DFT results

With DFT (r2SCAN), we obtain for NaCl-type SnP a ΔHf of 0.00 eV atom⁻¹.
Calculations on a randomly substituted solid solution of CoPt₀.₅Sn₀.₅F₆ (R3̄, rhombohedral) with r2SCAN+U yield a ΔHf of -2.25 eV atom⁻¹.